Computed values

We ran r2SCAN+rVV10 on C₁₆H₁₁ClO₂ (P1̄) and found that its volume per atom is 9.8 Å^3/atom.
When VBO₃ (P2₁/m) is calculated with r2SCAN+U, the number of electrons in occupied 3d states per V atom is 3.1, the centroid of the occupied V 3d PDOS (E_VBM = 0) is -2.11 eV, the number of electrons in occupied 2p states per B atom is 1.0, the centroid of the occupied B 2p PDOS (E_VBM = 0) is -6.34 eV, the number of electrons in occupied 2p states per O atom is 5.0 and the centroid of the occupied O 2p PDOS (E_VBM = 0) is -4.67 eV.